- bare TiN(111), ending in Ti, surface Ti atom (bonded to 3 N, and to O of the adsorbate; level with the adsorbate-free surface's top heavy atom; one of 6 alike) beside reacted RuO4 (split into Ru (on Ti) and 4 × O (on Ti)), coverage 1.08 per nm²: r2SCAN ΔSCF on r2SCAN+rVV10 geometries (remark: its lab check passed, but had no case like this; other products may be lower) binding energy offset of the titanium 2p3/2 photoemission peak from the substrate's own peak -0.24 eV, initial-state contribution to the substrate-referenced titanium 2p3/2 binding-energy shift -0.26 eV, relaxation contribution to the Ti 2p3/2 chemical shift with respect to the substrate peak 0.02 eV
- hydroxylated (001) face of anatase-phase TiO<sub>2</sub> bearing 4.7 terminal OH groups per square nanometer, surface Ti atom (bonded to 5 O, and to I of the adsorbate; 1.6 Å below the adsorbate-free surface's top heavy atom; one of 3 alike) beside intact adsorbed HfI4, coverage 0.78 × 10¹⁴ cm⁻²: HSE06 ΔSCF on r2SCAN+rVV10 geometries (remark: its lab check passed, but had no case like this; the real surface's full reconstruction is left out; less sure, as electrons probably drifted into a level that the hole pulls down; less sure for a transition metal in a compound) binding energy offset of the titanium 2p3/2 photoemission peak from the substrate's own peak -0.46 eV
- clean (001)-oriented C54 TiSi<sub>2</sub> surface, surface Ti atom (bonded to 7 Si, and to N of the adsorbate; 0.2 Å above the adsorbate-free surface's top heavy atom; one of 2 alike) beside intact adsorbed Ta(NtBu)(NEt2)3, coverage 0.64 × 10¹⁴ cm⁻²: r2SCAN ΔSCF on r2SCAN+rVV10 geometries (remark: its lab check passed, but had no case like this; the thin slab distorts; the surface is metastable, as it has a lower form; partly dissociated, with a bond stretched by over 18%; at best metastable, as a reacted form is lower; a bond of the surface opens) binding energy offset of the titanium 2p3/2 photoemission peak from the substrate's own peak 0.75 eV, initial-state contribution to the substrate-referenced titanium 2p3/2 binding-energy shift 0.96 eV, relaxation contribution to the Ti 2p3/2 chemical shift with respect to the substrate peak -0.21 eV